First-principles data

the transition state of the gas-phase protolysis Ni(CH2CHCH2)Cp + CH3CH2OH → Ni(CH2CHCH2)(CH3CH2O) + CpH (singlet path) was studied in ωB97X-D3(BJ), where its breaking Ni–C bond length equals 2.23 Å, its breaking-bond Ni-C MBO equals 0.77, its breaking H–O bond length equals 1.39 Å, its breaking-bond H-O MBO equals 0.26, its length of the forming Ni–O bond equals 1.88 Å and its MBO of the forming Ni–O bond equals 0.56.